Simulation summary

θ-TaN(0001), with a full layer of NH in the places of the next N, reaction N-TaCl4* + NH2 → N-TaCl3(NH2)* + Cl (ligand's substitution by a radical; following N-H* + TaCl5 → N-TaCl4* + HCl; the grafted Ta is bonded to one N of the surface), lateral cell area of 0.89 nm² by r2SCAN+rVV10 => d(Ta-N) of the new bond, product 2.01 Å